DFT results

formula, symmetry, system, functional, remark, enthalpy of formation [eV/atom], observed
cubic LaYMn2Al6, #225, -, HSE06 hybrid DFT, doubtful: it includes the strain energy of another functional's geometry, -0.04, -
cubic MgZrPdCu, #216, -, r2SCAN meta-GGA, -, -0.43, -
Ba5Sr4, I4/mmm, -, HSE06 hybrid DFT, doubtful: it includes the strain energy of another functional's geometry, 0.01, -
monoclinic Mo2HfTaC2N2, #12, -, r2SCAN meta-GGA, -, -0.66, -
orthorhombic BaCuGa2, #63, -, r2SCAN meta-GGA, -, -0.41, -
rhombohedral Hf3ZrSe4H8, #160, -, r2SCAN meta-GGA, -, -0.88, -
bowieite (dirhodium trisulfide), -, -, DFT (PBEsol), -, -0.61, "formation enthalpy -243 kJ/mol (orthorhombic, 298 K)"
monoclinic BaSrAg4Sn2S4Se4, #3, -, r2SCAN meta-GGA, -, -0.87, -
MgCu2In, P63/mmc, -, HSE06 hybrid DFT, doubtful: it includes the strain energy of another functional's geometry, -0.13, -
hexagonal Sc2Co3In, #194, -, SOGGA, -, -0.27, -
Pd2B, Pnnm, -, MACE-MPA-0 (machine-learned potential), -, -0.27, -
monoclinic WMoSe2Te2, #8, "2D sheet, 1 layer", MS2, doubtful: it includes the strain energy of another functional's geometry, -0.41, -